Simulation summary

## CrS2 (P-3m1)
r2SCAN+rVV10 results
reflectance at a wavelength of 450 nm: 33 %
reflectance at a wavelength of 550 nm: 30 %
reflectance at a wavelength of 633 nm: 29 %
reflectance at a wavelength of 650 nm: 28 %

## La5Cu4As4O4Cl2 (I4/mmm)
DFT (r2SCAN) results
reflectance at a wavelength of 450 nm: 34 %
reflectance at a wavelength of 550 nm: 44 %
reflectance at a wavelength of 633 nm: 40 %
reflectance at a wavelength of 650 nm: 39 %

## ordered Mg0.8Zn0.2In (P-1)
DFT (r2SCAN) results
reflectance at a wavelength of 450 nm: 88 %
reflectance at a wavelength of 550 nm: 87 %
reflectance at a wavelength of 633 nm: 86 %
reflectance at a wavelength of 650 nm: 86 %

## La2Ir4AuGe3 (P-4m2)
DFT (r2SCAN) results
reflectance at a wavelength of 450 nm: 52 %
reflectance at a wavelength of 550 nm: 48 %
reflectance at a wavelength of 633 nm: 53 %
reflectance at a wavelength of 650 nm: 54 %